First-principles data

r2SCAN ΔSCF on r2SCAN+rVV10 geometries gives a C atom (bonded to 2 H and C, and to Hf of the surface) of intact adsorbed C2H4 on fluorinated monoclinic HfO2(001), with 7.6 bridging F per nm² (coverage 0.95 per nm²) (remark: its lab check passed, but had no case like this; one of several forms of this termination; the surface is metastable, as it has a lower form) a C 1s core-level binding energy (CLBE, from the surface's pre-adsorption vacuum level, aligned to one measured peak) of 290.56 eV.

rev-vdW-DF2 gives the reaction Al(N(CH3)2)2(dmap)* → Al(N(CH3)2)(dmap)* + N(CH3)2* on Al-terminated NiAl(100) (dmap: 1-dimethylamino-2-propoxide) (remark: this method missed its lab check) an E<sub>a</sub> from the adsorbed reactant of 0.59 eV and an apparent activation energy relative to the gas-phase reactant of -2.73 eV.

r²SCAN gives an Mg atom inserted into amorphous Pd<sub>80</sub>Si<sub>20</sub> (inserted into the largest voids, then relaxed, average over sites) (remark: a learned potential made the glass) a Bader charge of Mg at its equilibrium site of 1.61 e, a Bader atomic volume of Mg in the relaxed resting position of 5.4 Å^3, a magnetic moment of Mg at rest of 0 Bohr magnetons and a nearest-neighbour distance from Mg at its equilibrium position of 2.53 Å.

LAK ΔSCF on r2SCAN geometries gives an O atom (neighbours Ga at 1.90 Å (which has 4 O), Zn at 1.95 Å (5 O), Zn at 1.96 Å (4 O); 2.51 Å from the defect) at interstitial H (charge -1; as H on metal; nearest metals Zn at 1.6 Å, Ga at 1.8 Å, Zn at 2.4 Å, Ga at 3.0 Å and Zn at 3.1 Å) in amorphous gallium-zinc oxide (1:1 Ga:Zn) (remark: not checked against measurements; a learned potential made the glass; usually not the lowest form at this charge; without the cell's charged background, about 0.2 eV higher per unit of positive charge) a ΔBE(O 1s) relative to the O mean in the defect-free film of -0.73 eV.

HSE06 on r2SCAN geometries gives a Ga atom (bonded to 4 O; 3.53 Å from the defect) at an O vacancy with one H 2.2 Å away (charge -1; as H on metal; the missing O was bonded to 3 Ga; the metals nearest to the vacant site are Ga at 1.6 Å, Ga at 1.6 Å, Ga at 2.5 Å, Ga at 3.2 Å and Ga at 3.3 Å) in a-InGaZnO (In:Ga:Zn = 1:3:2) (remark: such values missed their lab check; a learned potential made the glass; metals trap two of the electrons, and in HSE06 such forms are almost never as stable as charge +1) a ⁷¹Ga quadrupole coupling constant (C_Q) of 17.9 MHz.

r²SCAN predicts that a near-interface hydrogen interstitial in Al<sub>2</sub>O<sub>3</sub>/4H-SiC(0001) (3.8 Å into the amorphous Al2O3 from interface 2, the C face, (000-1), of 4H-SiC against Al2O3, bonded to 2 O at charge +1, bonded to 1 O at charge -1, Fermi level at the VBM of 4H-SiC, against H2 molecules) (remark: one site in one model; includes a wider rearrangement of the stack; not checked against measurements) has an E<sub>f</sub> (q = +1) of -0.94 eV.

r2SCAN on PBEsol geometries gives an interstitial helium atom at a ⟨100⟩-type edge dislocation in Ta (tantalum metal) [#229] (Burgers vector b = ⟨100⟩, ξ = ⟨011⟩, glide on (011), linear defect density of 1 per 9.3 Å) (remark: this method missed its lab check) a binding energy to the dislocation (positive = attractive) of 1.50 eV.

r²SCAN predicts that the Σ17 (410)[001] symmetric tilt grain boundary in fcc Cu (normal tension at 0 K, lateral dimensions held fixed, 54-site periodic bicrystal, 3.6 Å narrowest, boundaries 12 Å apart, 450 eV basis cutoff, strain taken against the clean bicrystal's length) has a d(Cu–Cu) of the most-stretched pair at ε = 0% of 2.98 Å and a maximum void radius (center to nearest nucleus) at 0% strain of 2.0 Å.

HSE06//r2SCAN+rVV10 gives the removal of one surface atom as AlCl3(g) on Cl-substituted a-Al<sub>2</sub>O<sub>3</sub> (initially bare, 5.4 O nm⁻² replaced, 2 Cl for each) (1.11 nm^2 surface supercell) (remark: not checked against measurements; a rebuilt layer, which a real surface needn't reach; an upper bound; one patch of a glass that a learned potential made) an energy of removal at the most favourable site found, using surface ligands where any are needed of 1.84 eV.

HSE gives W in an interstitial position (W<sub>i</sub>) in β-moly disilicide (remark: the guest may have taken a host atom's site; this charge state isn't settled) a d<sub>min</sub>(W–Si), q = -2 of 2.43 Å.

rev-vdW-DF2 predicts that the reaction CO* → C* + O* on Ni-terminated δ-Ni2Si(100) (axes b < a < c) precovered with 5.7 CO per nm² (cell cross-section 1.05 nm^2) (remark: not checked against measurements) has a reaction energy E<sub>rxn</sub>, non-interacting separate adsorbates of 1.47 eV.

r2SCAN-D4//ωB97X-D3(BJ) gives the homogeneous gas reaction in which W(CH<sub>3</sub>)<sub>3</sub>Cl<sub>3</sub> and Al(CH<sub>3</sub>)<sub>3</sub> swap ligands to yield W(CH<sub>3</sub>)<sub>4</sub>Cl<sub>2</sub> and Al(CH<sub>3</sub>)<sub>2</sub>Cl (remark: not checked against measurements) an enthalpy of the singlet transition state relative to the separated reactants at 298 K of -34.8 kJ mol⁻¹.

r2SCAN+rVV10 on rescaled r2SCAN geometries gives C in an interstitial position (C<sub>i</sub>) in MoP (molybdenum monophosphide) [#187] (most stable site, C taken from diamond) (remark: not checked against measurements) a solution energy E<sub>sol</sub> excluding zero-point energy of 3.94 eV.

LAK on r2SCAN geometries gives Nb-substituted α-Ga<sub>2</sub>O<sub>3</sub> (R-3c) ([Nb] = 2.6×10²¹ cm⁻³, 6.25% of Ga sites) (without spin-orbit coupling, periodic arrangement of neutral dopant atoms, undoped bulk r2SCAN cell dimensions) (remark: not checked against measurements; a negative gap means that bands overlap) a computed HOMO–LUMO gap of the doped supercell over the sampled k-points of -0.010 eV.

r2SCAN+rVV10 gives the band of the rock of SiH3 bonded to Ge (2 modes per cell) at the reacting site after the step SiH4(g) → SiH3* + H* (at the two atoms of one dimer (bare Si and bare Ge)) on Si(001)-(2×1) slab with the remaining surface sites passivated by hydrogen (supercell cross-section 2.4 nm²) (remark: not checked against measurements; the product may have lower forms) an integrated IR absorption intensity per cell, polarised along the surface normal of 1.1 km/mol.

rev-vdW-DF2//r2SCAN+rVV10 predicts that a restructured bare (001) surface of monoclinic ZrO<sub>2</sub> following uptake of 8.4 HBr per nm² (1.07 nm^2 surface supercell) (remark: a rebuilt layer, which a real surface needn't reach) has a shift of the vacuum level from the unmodified surface, relative to the potential deep in the slab of 0.40 eV.